Computed values

wurtzite ZnO, lithium on the zinc site complexed with copper on the zinc site, charge 0, spin 1, about Cs symmetry, nucleus: Cu with 4 O at 1.85 to 1.92 Å, part of the defect and with the most spin by HSE (remark: not checked against measurements) → ⁶³Cu quadrupole coupling constant C_Q 58.3 MHz, nuclear quadrupole coupling asymmetry η 0.67